Formula; Symmetry; Case; Method; Remark; Result
RuCl₂(CO)₃ + N₂H₄ → Ru(NH₂NH)Cl(CO)₃ + HCl (gas-phase protonolysis); -; -; PW6B95-D3(BJ)//ωB97X-D3(BJ); the same calculation in ωB97M-V missed its lab check on activation energies; transition-state enthalpy at 298 K (relative to the separated reactants, singlet path, step 2 of 2) -47.0 kJ/mol
bare Au(111); -; ordered monolayer of the alkyne C12H5F17 (R-C≡CH → RCC* + ½ H2, R = 1H,1H,2H,2H-perfluorodecyl), 2.29 molecules per nm², 1 per cell; BEEF-vdW on rev-vdW-DF2 geometries; "not checked against measurements; without the herringbone reconstruction"; "reaction energy per molecule (from the uncoated surface and the gas, negative if favourable) -0.08 eV; work function of the uncoated surface 5.38 eV"
a-InGaZnO (In:Ga:Zn = 1:3:6); -; "Zn atom (bonded to 4 O; 2.28 Å from the defect) at interstitial H (charge -1; as a hydroxyl; nearest metals Zn at 2.3 Å, Zn at 2.3 Å, Zn at 2.6 Å, Zn at 2.7 Å and In at 2.8 Å)"; r²SCAN; "not checked against measurements; a learned potential made the glass; metals trap two of the electrons, and in HSE06 such forms are almost never as stable as charge +1; without the cell's charged background, about 0.2 eV higher per unit of positive charge; with the core hole its sign may differ"; "initial-state Zn 1s binding-energy shift (relative to its element's mean in the defect-free film) 0.17 eV; initial-state Zn 1s binding-energy shift (relative to the same atom without the defect) 0.14 eV"
pristine surface of amorphous HfO₂; -; "Hf atom (in Cl3Hf; bonded to 3 Cl, and to 2 O of the surface) of reacted HfCl4 (split into Cl3Hf (on Hf and O) and Cl (on Hf)), adsorbate coverage of 0.84 per nm²"; HSE06 ΔSCF on r2SCAN+rVV10 geometries; "its lab check passed, but had no case like this; one small patch, and a learned potential made the glass; its calibration, in a metal, may not carry over; other products may be lower; less sure for a transition metal in a compound"; core-level Hf 4f7/2 binding energy (from the vacuum level of the adsorbate-free surface, calibrated to one measured line) 22.35 eV
SiH₂Cl₂(ads) → SiH₂Cl(ads) + Cl(ads) on Mo₃Si(110) (Si termination, Mo precoverage 17.7 nm⁻²); -; slab area 1.35 × 10⁻¹⁴ cm² per cell; rev-vdW-DF2; "a reactant or product has no intact minimum; further bonds break past the saddle"; "Cl-Si distance in the transition state (breaking bond) 2.19 Å; magnitude of the transition state's imaginary frequency (rigid slab) 149 cm-1; net Bader charge on the adsorbate in the transition state -0.27 e; zero-point correction to the forward barrier -0.02 eV"
interstitial B at the coincidence interface of C54 TiSi2(001) with N-terminated wurtzite AlN(000-1); -; a single solute atom per 0.79 nm², 4:9 in-plane cell ratio, misoriented by 0.1°, AlN strained 2.5%/1.9%, shortest axis taken as a and longest as c; RPBE; "the same calculation in r2SCAN missed its lab check; an idealized interface, with no sites tried inside the AlN; the fracture surfaces are metastable; the conductor would break within itself first"; Rice-Wang change in the work of separation per solute atom (negative if embrittling) (solute on the TiSi2 fracture surface) 0.69 eV
W-substitutional Lu in freestanding ML 2H-WSe₂; -; -; r2SCAN+rVV10; not checked against measurements; formation energy when neutral (from hcp Lu and bcc W) -0.42 eV
solution-phase oxidation by HO₂⁻ of the Ge–Si linkage in GeH₂F–SiH₃ (a cluster mimicking SiGe, with water as solvent); -; 3 additional explicit water molecules, 1 M etchant, stepwise oxidation; r2SCAN-D4/SMD//B3LYP-D4; "this method missed its lab check; the vibrations don't confirm a saddle"; Gibbs energy of the second transition state relative to the separated reactants (Si-O forms and Ge-O breaks, 25 °C) 18.9 kJ/mol
NbN; P6̄m2; platinum replacing niobium, rich limits from the elemental reference phases or the onset of spontaneous vacancy formation, neglecting secondary compound phases; optB86b-vdW on r2SCAN geometries; not checked against measurements; "solution energy (Nb-rich, Pt from bulk Pt) 4.56 eV; solution energy (N-rich, Pt from bulk Pt) 1.89 eV"
isolated TiO₂(101) slab of 6 cation layers cleaved from bulk anatase (I41/amd); -; 2 × 1 lateral supercell, no passivation, Ta_Ti ×1 and N_O ×1 per 39 Å² cell, dopants in the second cation plane; PBEsol on r2SCAN+rVV10 geometries; not checked against measurements; "solution energy (taking up monoclinic TaON and giving off rutile TiO2) 0.447 eV per Ta; change on doping in the vacuum-level step (face near the dopants minus far face) 0.25 eV"
reaction Ir(EtCp)(cod)* → Ir(EtCp)* + cod* on Ir(111) precovered with 5.6 CO per nm²; -; 1.61 nm² cell, cod: 1,5-cyclooctadiene; rev-vdW-DF2; "this method missed its lab check on clean surfaces' barriers; the barrier may be too high, as the path starts above the reactants' lowest state; DFT didn't follow the whole path; the clean surface's value is doubtful"; energy of the transition state less that on the clean surface, both relative to the gas 0.50 eV
Cu₂O; Pn3̄m; zinc replacing copper, charge -1, atom: O with 3 Cu at 1.83 to 1.88 Å and 1 Zn at 1.98 Å, 2.0 Å from the defect; HSE06 ΔSCF on r2SCAN geometries; such values missed their lab check; core-level O 1s binding-energy shift (relative to the perfect crystal) -1.31 eV
an extra Mo atom in amorphous SrTiO3; -; charge +5, Fermi level at mid-gap, mean over cells' lowest sites; r2SCAN+rVV10 on r2SCAN geometries; "not checked against measurements; a learned potential made the glass"; "solution energy (against bulk Mo) -0.81 eV; solution energy (against a free Mo atom) -6.80 eV"
second intermediate in the aqueous cleavage of the Si-Si bond of SiF3-Si(SiH3)2GeH3 (a cluster model of SiGe) by HF; -; "3 further explicit waters, etchant at 1 mol/L, associative path; at this point: adduct"; ωB97M-V/SMD//B3LYP-D4; -; "Si-Si Wiberg bond order (bond to the leaving group) 0.79; intrinsic atomic orbital charge on the central Si 1.72 e; intrinsic atomic orbital charge on the leaving Si -0.23 e; Si-O Wiberg bond order (new bond) 0.30"
otherwise H-terminated 3C-SiC(001)-(2×1) surface; -; reaction SiH3CH3(g) → SiH2CH3* + H* (dissociative adsorption) at the two atoms of one dimer (bare Si and bare Si), slab model with a 1.52 nm² lateral cell; r2SCAN+rVV10; -; "length of the new Si-Si bond in the product 2.38 Å; length of the new H-Si bond in the product 1.49 Å"
nitrogen replacing a dangling-bond germanium atom back-bonded to three germanium atoms close to the Ge(001)–SiO₂ interface; -; d_int = 1.0 Å (in Ge, from interface #2); HSE06; one site in one model; "net spin moment (charge state 0) 0.00 μB; length of the N atom's shortest bond, to Ge (charge state 0) 1.925 Å; intrinsic atomic orbital (IAO) charge of the N atom (charge state 0) -0.84 e"
fluorinated β-Ga₂O₃(010) with 11.6 F/nm²; -; reaction Ga(CF3COO)* + F* + CF3COOH(g) → Ga(CF3COO)2* + HF(g) at a top Ga atom (originally bonded to 3 F and 2 O), periodic surface cell, 1.37 nm² in area; ωB97M-V//r2SCAN+rVV10; "not checked against measurements; the surface is metastable, as it has a lower form"; reaction energy of the ligand's uptake -0.44 eV
luzonite Ga₃AlAs₄; P4̄3m; carbon in an interstitial position, chemically ordered alloy; HSE06; "a lower state may be missing; this method missed its lab check on levels"; emission width at 300 K (hole capture at charge -1) 0.35 eV
rock-salt MgO; -; palladium replacing magnesium, charge -1, spin 1/2, about D4h symmetry, nucleus: Mg with 6 O at 1.92 to 2.13 Å, 4.3 Å from the atom with the most spin, mean of 2 alike; PBEsol on HSE06 geometries; the isotropic part lacks core polarization; "isotropic ²⁵Mg hyperfine coupling a 0.56 MHz; axial ²⁵Mg hyperfine coupling b (A∥ = a + 2b) -0.03 MHz"
α-cristobalite SiO2(101) with 4.9 single silanols per nm²; -; "band of the symmetric Ru-C stretch of C bonded to O and Ru (mixed with the skeletal bend at CH bonded to two C and Ru; skeletal bend at C bonded to O and Ru; one mode per cell) at the reacting site after the step Ru(chd)(CO)3 → Ru(chd)(CO)2* + CO (chd = 1,3-cyclohexadiene), 1.6 nm² cell"; r2SCAN+rVV10; "not checked against measurements; the product may have lower forms"; infrared intensity (per cell, field normal to the surface) 0.3 km/mol
P-4m2 phase of GaAlAs₂ in which tellurium substitutes for 6.25% of the arsenic atoms (1.4×10²¹ dopants per cm³); -; chemically ordered alloy, periodic neutral impurities, r2SCAN lattice of the undoped host, spin-orbit coupling neglected; HSE06 on r2SCAN geometries; not checked against measurements; dopant scattering potential for electrons (rms matrix element times cell volume, between states 1.11 Å⁻¹ apart and 0.00 eV from the band edge) 13 eV Å³
N on O's site near the interface of amorphous SiO2 on amorphous InGaZnO4; -; 6.5 Å into the amorphous InGaZnO4 from interface 1, at a site bonded to 1 Ga + 1 In + 1 Zn; HSE06; "one site in one model; a metastable level; the glass itself may hold the carrier; includes a wider rearrangement of the stack; its depth differs with its charge; this method missed its lab check"; "transition level above valence band of amorphous InGaZnO4 (+2/+1) 2.46 eV; transition level below conduction band of amorphous InGaZnO4 (+2/+1) 0.16 eV; transition level above valence band of amorphous SiO2 (+2/+1) 2.82 eV; transition level below conduction band of amorphous SiO2 (+2/+1) 4.66 eV; transition level above valence band of amorphous InGaZnO4 (+1/0) 2.07 eV; transition level below conduction band of amorphous InGaZnO4 (+1/0) 0.55 eV"
W; Im3̄m; V randomly substituted for W, N_defects/N_sites = 6.0/100; PBEsol; -; density of states at the Fermi level 0.43 states/(eV atom)
a-InGaZnO (In:Ga:Zn = 3:1:1); -; "O atom (bonded to 4 In; 3.77 Å from the defect) at an O vacancy holding one H (charge -1; as H on metal; the missing O was bonded to 3 In and 1 Ga; nearest metals Ga at 1.6 Å, In at 1.8 Å, In at 2.3 Å, In at 2.7 Å and In at 3.4 Å)"; r²SCAN; "not checked against measurements; a learned potential made the glass; metals trap two of the electrons, and in HSE06 such forms are almost never as stable as charge +1; without the cell's charged background, about 0.2 eV higher per unit of positive charge; with the core hole its sign may differ"; "initial-state O 1s binding-energy shift (relative to its element's mean in the defect-free film) -0.31 eV; initial-state O 1s binding-energy shift (relative to the same atom without the defect) -0.13 eV"